a learned potential (on structures that it relaxed and DFT didn't) gives α-PbO2-type F2Mn (ion: F, by: vacancy, directions: 1) a F vacancy migration barrier along the lowest-energy path (machine-learning potential) of 0.42 eV.